[r2SCAN, intrinsic part, bands filled at 300 K] PtAg3 [Pmmm, no. 47]: collinear spin Hall conductivity from r2SCAN with spins parallel to the spin current = 178 ħ/e S/cm, σSH (r2SCAN) = 435 ħ/e S/cm
[DFT-r2SCAN] RbLaS4 [P4/nbm, no. 125], (110) slab: VBM depth below vacuum = 5.7 eV
[DFT-r2SCAN] Sr3Bi2Nb3O14 [P-1] (remark: the magnetic order is undecided): magnetization M = 0.0 μB per atom
[r2SCAN+rVV10] ZnAlPS [R3m, no. 160]: enthalpy of formation = -0.9 eV atom⁻¹
[DFT-r2SCAN] Ti5O [C2/c]: mean atomic volume = 15 Å³ per atom
[DFT-r2SCAN] Ti7Ni6 [R-3m, no. 166]: mass density = 6.50 g/cm³, E_hull (compound itself excluded from the hull) = 23 meV atom⁻¹, atomisation energy per atom = 5.02 eV atom⁻¹, total DOS at the Fermi energy = 1.02 per eV per atom
[r2SCANh] Lu4As2O9 [P1, no. 1]: mean atomic volume = 16 Å³ per atom
[DFT-r2SCAN] YCu4Zn [P-6m2, no. 187]: resistivity ρ at 300 K = 17 uOhm cm
[DFT-r2SCAN] MgZr5Ru6 [Immm, no. 71]: ρ(300 K) for 8 nm × 8 nm wire (r2SCAN, SOC-corrected where applicable) = 19.4 uOhm cm, Drude relaxation time at 300 K (r2SCAN, with any spin-orbit correction) = 35.5 fs, phonon contribution to the resistivity at 77 K from Ziman's formula with the r2SCAN functional and any spin-orbit coupling (SOC) correction = 0.84 uOhm cm, ħω_p (r2SCAN, incl. any SOC correction) = 4.81 eV, d ln ρe-ph/dT at T = 300 K (r2SCAN, SOC-corrected where applicable) = 0.368 % per K, resistivity anisotropy ρ_max/ρ_min = 1.23
[optB86b-vdW] KOH [P21/c, no. 14]: mass density = 2.30 g/cm³, E_hull (compound itself excluded from the hull) = -172 meV atom⁻¹; vs experiment: KOH (P21/m): density 2.1 g/cm³ (specific gravity)
[Ziman's formula (on r2SCAN's electron-phonon coupling, with PBEsol's spin-orbit correction)] TaTe3 [Cmcm, no. 63]: d ln ρe-ph/dT at T = 300 K (r2SCAN, SOC-corrected where applicable) = 0.347 % per K
[DFT-r2SCAN] La2Al2Si3 [C2/m, no. 12]: magnetization M = 0.0 μB per atom
[DFT-r2SCAN] NiIrSi [F-43m, no. 216], (110) slab, no spin: surface energy γ = 2.2 J/m²
[r2SCAN+DMFT at 600 K with no U on the anions, paramagnetic, from the conductivity under 0.5 eV] CaLaCr2O6 [Pmn21, no. 31] (remark: as a metal, which may be false): plasma energy from the DMFT conductivity integrated up to 0.5 eV = 1.58 eV
[Boltzmann equation in r2SCAN] CuZn2InS4 [I-4, no. 82], temperature: 300: r2SCAN BTE lattice thermal conductivity at 300 K, averaged over x, y and z = 12.55 W m⁻¹ K⁻¹, κ_lat along the lowest-conductivity axis (T = 300 K, r²SCAN) = 12.3 W m⁻¹ K⁻¹, ratio of largest to smallest principal lattice thermal conductivity at 300 K from the phonon Boltzmann equation at the r²SCAN level = 1.03, average phonon broadening relative to mode frequency at 300 K from the BTE with the r2SCAN functional = 1.78 %, coherence fraction κC/(κP + κC) at 300 K from r2SCAN BTE calculations = 1.02 %
[r2SCAN, from the optical spectrum] CsCl-type LaIn [Pm-3m]: plasma frequency of the conduction electrons = 3.19 eV
[DFT-HSE06] Ba5OS4 [I4, no. 79]: magnetization M = 0.0 μB per atom
[Boltzmann equation in PET-MAD, on a structure that the potential relaxed and DFT didn't] ordered CdTe0.5Se0.5 [I-42d, no. 122], temperature: 300: κC/(κP + κC) at 300 K (phonon BTE, ML potential) = 3.00 %, fraction of the scattering of heat-carrying phonons arising from four-phonon (4ph) processes at 300 K in a Boltzmann transport calculation with a machine learning interatomic potential (MLIP) = 26.0 %, MLIP-BTE mean free path Λ50 at 50% thermal conductivity accumulation at 300 K = 202.1 nm, a-axis lattice thermal conductivity at 300 K (BTE, machine-learned potential) = 4.41 W m⁻¹ K⁻¹, lattice thermal conductivity along the b axis at 300 K from the Boltzmann transport equation with a machine-learning potential = 4.41 W m⁻¹ K⁻¹, lattice thermal conductivity along [001] at 300 K obtained by solving the BTE with MLIP force constants = 4.28 W m⁻¹ K⁻¹
[DFT-r2SCAN] TaMo3 [Immm]: current spin polarisation (positive for majority spin) = 0.00 %, smallest principal value of the plasma frequency tensor = 6.55 eV, ħω_p (largest principal component) = 7.33 eV, resistivity–mean free path product = 9.0 10⁻¹⁶ Ω m², minimum ρλ over the transport axes = 8.2 10⁻¹⁶ Ω m², worst-axis ρλ product = 10.5 10⁻¹⁶ Ω m²
[DFT-r2SCAN] Zn2Sn2SbP3 [P2221]: enthalpy of formation = -0.2 eV atom⁻¹
[DFT-PBEsol] CoGe2 [Cmce, no. 64], (311) slab, no spin: surface energy γ = 1.4 J/m²
[Boltzmann equation in r2SCAN] BaHgS2 [Pmc21]: coherence fraction κC/(κP + κC) at 300 K from r2SCAN BTE calculations = 13.32 %, ratio of largest to smallest principal lattice thermal conductivity at 300 K from the phonon Boltzmann equation at the r²SCAN level = 1.76, lattice contribution to the thermal conductivity along the least conducting axis at 300 K, calculated by solving the BTE with the r²SCAN functional = 0.72 W m⁻¹ K⁻¹, average phonon broadening relative to mode frequency at 300 K from the BTE with the r2SCAN functional = 3.99 %, mean phonon thermal conductivity at 300 K calculated with the r2SCAN functional = 1 W m⁻¹ K⁻¹
[DFT-r2SCAN] HfSiAs [P4/nmm, no. 129]: incompressibility = 131 GPa
[perturbation theory (r2SCAN)] SrNb8O14 [Pbam, no. 55]: high-frequency dielectric constant used as input to AMSET = 11.0